Simulation summary

1. amorphous SiO2 with 1.4 free OH per nm², etch step (*O)3SiF + HF(g) + NH3(g) → (*O)2SiF2 + *OH + NH3(g) (HF breaking the Si-O back bond, with NH3 as the proton's relay), at the Si that starts bonded to F at 1.58, O at 1.62, O at 1.64 and O at 1.66 Å, whose 1.66 Å bond breaks, 1.45 nm² cell: rev-vdW-DF2//r2SCAN+rVV10 (remark: not checked against measurements; one patch of a glass that a learned potential made; one site of one small amorphous model; the surface is metastable, as it has a lower form) pre-reaction coadsorption energy of the two molecules (negative values indicate binding) -1.32 eV, reaction energy from separated reactants to separated products at the most favorable site found -1.69 eV, energy of the adsorbed products relative to the separated reactants -2.22 eV